Computed values

| crystal | symmetry | theory | result |
|---|---|---|---|
| barium platinum arsenide Ba$_{8}$PtAs$_{2}$ | C2/m | r2SCAN meta-GGA | arsenic electric field gradient (V$_{zz}$) -2.41 ×10²¹ V/m²; EFG asymmetry parameter η at the As site 0.01; magnitude of the As quadrupole coupling constant 18.1 MHz; maximum arsenic nuclear quadrupole resonance (NQR) frequency 9.05 MHz |
| La2RhPdZn | P21/m | r2SCAN meta-GGA | zinc electric field gradient (V$_{zz}$) -3.57 ×10²¹ V/m²; EFG asymmetry parameter η at the Zn site 0.15; magnitude of the Zn quadrupole coupling constant 10.5 MHz; maximum zinc nuclear quadrupole resonance (NQR) frequency 3.14 MHz |
| rubidium thallium lanthanum chloride RbTl$_{2}$LaCl$_{6}$ | R3 | r2SCAN+rVV10 | rubidium electric field gradient (V$_{zz}$) 3.67 ×10²¹ V/m²; EFG asymmetry parameter η at the Rb site 0.00; magnitude of the Rb quadrupole coupling constant 11.8 MHz; maximum rubidium nuclear quadrupole resonance (NQR) frequency 5.92 MHz; lanthanum electric field gradient (V$_{zz}$) 2.51 ×10²¹ V/m²; EFG asymmetry parameter η at the La site 0.00 |
| intermetallic La$_{3}$Zn$_{2}$Al | P-3m1 | r2SCAN meta-GGA | aluminum electric field gradient (V$_{zz}$) -0.14 ×10²¹ V/m²; EFG asymmetry parameter η at the Al site 0.00; magnitude of the Al quadrupole coupling constant 0.497 MHz; maximum aluminum nuclear quadrupole resonance (NQR) frequency 0.149 MHz |